DFT results

With PBE+U, we obtain for VAl3O6 (Pc) an E_form of -3.17 eV atom⁻¹.
Calculations on NbZrO4 (P4/nbm) with MACE-MPA-0 (machine-learned potential) yield an E_form of -2.98 eV atom⁻¹.
With LDA, we obtain for TiCoSi (titanium cobalt silicide) (P-62m) (remark: doubtful: it includes the strain energy of another functional's geometry) an E_form of -0.87 eV atom⁻¹.
Calculations on ordered Mg0.25Hg0.75O (Pm) with LDA (remark: doubtful: it includes the strain energy of another functional's geometry) yield an E_form of -1.02 eV atom⁻¹.
With BLYP, we obtain for Li2PdI6 (lithium palladium iodide) (I4/mmm) (remark: doubtful: it includes the strain energy of another functional's geometry) an E_form of -0.42 eV atom⁻¹.
Calculations on ordered Na0.5Li2.5Sb (P3m1) with LDA yield an E_form of -0.63 eV atom⁻¹.
Calculations on In6PAs4Sb (R3) with MACE-MPA-0 (machine-learned potential) yield an E_form of -0.22 eV atom⁻¹.
With LDA, we obtain for ordered Ge0.25Si0.75O2 (R3m) an E_form of -2.78 eV atom⁻¹.
Calculations on the Ta-W compound Ta3W5 (Pmmm) with GGA-PBEsol yield an E_form of -0.09 eV atom⁻¹.
With GGA-PBE, we obtain for ordered Hf0.5Zr0.5O2 (I4_1/a) (remark: doubtful: it includes the strain energy of another functional's geometry) an E_form of -3.59 eV atom⁻¹.
Calculations on Co2NiGe6 (cobalt nickel germanide) (P-3m1) with vdW-DF-cx yield an E_form of -0.12 eV atom⁻¹.
With GGA-PBE, we obtain for CSi7 (Pm) an E_form of 0.15 eV atom⁻¹.
Calculations on the Mn-Sn compound Mn3Sn (I4/mmm) with GGA-PBEsol yield an E_form of 0.07 eV atom⁻¹.
Calculations on Cu6SeS5 (Cm) with GGA-PBEsol yield an E_form of -0.22 eV atom⁻¹.
Calculations on ordered GaP0.2Sb0.8 (R3m) with PBE+D3(BJ) (remark: doubtful: it includes the strain energy of another functional's geometry) yield an E_form of -0.11 eV atom⁻¹.
Calculations on Ga4AlP2As3 (I-4m2) with r²SCAN yield an E_form of -0.51 eV atom⁻¹.
Experimentally, GeO2 (P3221) has a formation enthalpy of -131.7 kcal/mol (quartz type). Calculations on hexagonal GeO2 with r2SCAN+D3(BJ) (remark: doubtful: it includes the strain energy of another functional's geometry) yield an E_form of -1.74 eV atom⁻¹.
With WC, we obtain for Sn2Zn2S3Se (P3m1) (remark: doubtful: it includes the strain energy of another functional's geometry) an E_form of -0.47 eV atom⁻¹.
Experimentally, HfO2 (phase not stated) has a formation enthalpy of -271.5 kcal/mol (298 K). With LDA, we obtain for antipolar orthorhombic HfO2 (remark: doubtful: it includes the strain energy of another functional's geometry) an E_form of -4.04 eV atom⁻¹.
With GGA-PBEsol, we obtain for In2GaAl3Sb3As3 (Cm) an E_form of -0.16 eV atom⁻¹.
With GGA-PBEsol, we obtain for LiAgB2H8 (P3m1) an E_form of -0.12 eV atom⁻¹.
Calculations on TiSi2O6 (C2) with rVV10 yield an E_form of -2.96 eV atom⁻¹.
With GGA-PBEsol, we obtain for CdSnSeTe (P4/mmm) an E_form of -0.35 eV atom⁻¹.
When InS (Pnnm) is measured, the formation enthalpy is -138.1 kJ/mol (298.15 K). With r²SCAN, we obtain for InS (indium sulfide) (Fm-3m) an E_form of -0.54 eV atom⁻¹.